## trisodium phosphate (Na3PO4) in #31, (120) slab
r²SCAN+rVV10 results
surface energy γ: 0.55 J/m²